Computed values

| compound | symmetry | case | functional | remark | result |
|---|---|---|---|---|---|
| adsorbate-free Ru(0001) | - | band of the antisymmetric Mo-F stretch of F bonded to Mo and Ru (one mode per cell) at the reacting site after the step MoF6 → MoF5* + F*, 1.0 nm² supercell | rev-vdW-DF2 | such values missed their lab check in r2SCAN+rVV10; the product may have lower forms | wave number (harmonic) 443 1/cm |
| β-Si₃N₄(0001) with 6.0 NH₂/nm² and 6.0 NH/nm² | - | band of the antisymmetric deformation of CH3 bonded to N (4 modes per cell) at the reacting site after the step N-H* + SiMe2(NMe2)2 → N-SiMe2(NMe2)* + HNMe2, 1.5 nm² supercell | GGA-PBEsol | such values missed their lab check in r2SCAN+rVV10; the product may have lower forms | ω_harm (intensity-weighted mean) 1416 1/cm |
| the gas-phase ion-pair formation e⁻ + HfCl(NH2)2 → HfCl(NH2)⁺ + NH2⁻ + e⁻ | - | - | ωB97M-V//ωB97X-D3(BJ) | not checked against measurements | E_th (thermochemical, 0 K) 10.69 eV |
| amorphous In-Ga-Zn oxide (In:Ga:Zn = 4:1:1) | - | O atom (bonded to 3 In at 2.05 to 2.08 Å), defect-free, quenched sample 1 | r²SCAN with semicore states | such values missed their lab check; a learned potential made the glass | NQCC C_Q for ¹⁷O 6.50 MHz |
| LaRh₃Si₂ | P6/mmm | DFT-r2SCAN optimised crystal structure | LAK | - | G/A (ballistic) across (0001) 0.661 ×10¹⁵ S/m²; G/A (ballistic) across (101̄0) 0.236 ×10¹⁵ S/m²; G/A (ballistic) across (112̄0) 0.237 ×10¹⁵ S/m²; G/A (ballistic) across (101̄1) 0.560 ×10¹⁵ S/m² |
| wurtzite-type AlN with lanthanum substituted on 16.7% of the cation sites | - | (0001) film, 0% epitaxial strain, one Al₄₀La₈N₄₈ SQS supercell | GGA-PBEsol | the same calculation in r2SCAN+rVV10 missed its lab check | high-frequency dielectric constant perpendicular to the c axis 5.64; high-frequency dielectric constant parallel to the c axis 5.77 |
| a-Al₂O₃ on a-Si₃N₄ | - | O atom (bonded to 3 Al at 1.80 to 1.87 Å; 4.6 Å into the amorphous Al2O3 from the interface) in a stack | r²SCAN ΔSCF on HSE06 geometries | atoms' shifts narrowly missed their lab check; one small model of the interface | ΔBE(O 1s) vs. the amorphous Al₂O₃ interior mean -0.46 eV |
| H-terminated Si(100)-(2×1), one H per dimer atom | - | etch step (*Si)2(*SiH)SiH + F2(g) → (*Si)(*SiH)SiHF + *SiF (F2 breaking the Si-Si back bond), surface unit cell of 1.18 nm² | r²SCAN+rVV10 | - | difference in zero-point vibrational energy between the product and the separated reactants 0.08 eV |
| CuAu-I ordered InGaAs₂ | P4̄m2 | migration of the Ni interstitial, an ordered alloy, path: the lowest for long-range travel, charge 0 | GGA-PBEsol | a rival form or path lies close; not checked against measurements | volume of migration, defined as +∂E_m/∂p -1.9 Å^3; ∂E_m/∂ε_biax in the (001) plane, tensile strain positive 13 meV/%; lower limit over orientations of the change in hopping barrier per unit tensile strain, uniaxially stressed along [100] of the tetragonal cell -3 meV/%; max. dE_m/dε over orientations (uniaxial stress ∥ [100], tetragonal cell, tensile ε > 0) 15 meV/% |
| copper dialuminide | I4/mcm | migration of the I interstitial, I kicks out Al and occupies its site en route, parallel to [001], the direction of fastest transport, in 1 bar HI + 1 bar H₂, dilute-solution approximation, ignoring compound precipitation | PBEsol + harmonic transition-state theory on rescaled r²SCAN geometries and vibrations | not checked against measurements; the small cell strains the interstitial, raising its energy; the small cell strains the saddle, raising its energy; the whole cell distorts at a saddle, so it may depend much on the cell's size; one saddle of the network is mostly a move of host atoms, with an assumed prefactor | base-10 logarithm of the permeability in atoms per meter per second at 100 °C -47.3; base-10 logarithm of the permeability in atoms per meter per second at 400 °C -18.5; base-10 logarithm of the permeability in atoms per meter per second at 800 °C -5.1 |
| single Bi atom on freestanding pristine graphene | - | TS for passing through the sheet | r²SCAN+rVV10 | the spin state depends on the k-mesh | Hirshfeld spin moment of Bi 0.45 Bohr magnetons; total spin moment M_tot 3 Bohr magnetons |
| amorphous 3:1:2 indium-gallium-zinc oxide | - | O atom (bonded to 2 In and 1 Zn at 1.89 to 2.11 Å), defect-free quenched configuration #1 | HSE06 on r²SCAN geometries | such values missed their lab check; a learned potential made the glass | NQCC C_Q for ¹⁷O 3.61 MHz |
| a-InGaZnO₄ | - | In atom (bonded to 4 O; to 5 O without the defect; 2.52 Å from the defect) at an O vacancy (charge +2; the missing O was bonded to 3 In and 1 Ga; nearest metals Ga at 2.1 Å, In at 2.3 Å, In at 2.4 Å, In at 2.5 Å and Zn at 3.1 Å) | r²SCAN | such values missed their lab check, which had only other elements; a learned potential made the glass; includes a lasting rearrangement of the glass | ¹¹⁵In C_Q 305 MHz; quadrupolar asymmetry parameter η_Q 0.43 |
| S substituting for Al at the coincidence interface of Al-terminated θ-CuAl2(001) with O-terminated α-quartz SiO2(0001) | - | solute coverage 1 atom per 1.08 nm², 3:5 coincidence cell, 15° rotation, SiO₂ strained 3.5% and -0.4% | r²SCAN | not checked against measurements; an idealized interface, with no sites tried inside the SiO2; the partner has distorted; the fracture surfaces are metastable; the conductor would break within itself first; the bare oxygen-rich face may have a lower form | free-surface segregation energy from a substitutional site in bulk CuAl₂ (negative if bound), solute on the CuAl₂ fracture surface -2.06 eV |
| m-ZrO₂ (P21/c) with 12.5 cat.% Si clustered on adjacent cation sites | - | Zr₂₈Si₄O₆₄ supercell, zero stress | r²SCAN | the monoclinic phase is strongly distorted | orientationally averaged static dielectric constant, clamped cell 19.7; lowest eigenvalue of the clamped static dielectric tensor 16.8; middle principal static relative permittivity at fixed strain 18.9; largest principal static ε_r at constant strain 23.4 |
| rutile TiO₂ codoped with 1 Ba_Ti and 2 F_O per 16 f.u. | - | lowest in energy of the configurations sampled, zero-stress P1 structure, undistorted rutile axes a ≤ b, monodomain at 0 K with strain held fixed | r²SCAN+rVV10 with PBEsol's Born charges and ε∞ | this method missed its lab check; the rutile cell is partly reconstructed; the rutile cell can't hold a distortion that may lower it; undoped rutile TiO2 comes out much too soft | average static permittivity ⟨ε_s⟩ 113; static κ along the a axis 80.7; zero-frequency dielectric constant for E ∥ b 68.6; zero-frequency relative permittivity for E ∥ c 191 |